| Compound | Space group | System | Functional | Vacuum work function [eV] |
|---|---|---|---|---|
| Ba-Pd-Cu compound BaPd3Cu2 | P6/mmm | (30-31) surface plane | GGA-PBEsol | 3.80 |
| Ti11OsB24 (titanium osmium boride) | R-3m | (10-11) surface plane | r²SCAN | 4.61 |
| Zr3InN (zirconium indium nitride) | Cmcm | (011) surface plane | r²SCAN | 3.63 |
| Ti-Ta-W compound TiTa6W5 | Immm | (100) surface plane | r²SCAN+rVV10 | 4.90 |
| Ti-Rh-Cu compound TiRhCu2 | P4mm | (110) surface plane | r²SCAN+rVV10 | 4.72 |
| Nb3AlC | Cmcm | (130) surface | r²SCAN | 4.41 |
| HfVP (hafnium vanadium phosphide) | Pnma | (210) surface plane | r²SCAN | 4.00 |
| Fe-Rh compound Fe4Rh3 | C2/m | (40-1) surface plane | r²SCAN | 4.63 |